DFT results

[r²SCAN+U+rVV10] Tl2NiBr5 (space group #107): saturation magnetisation μ_0M_s = 0.047 T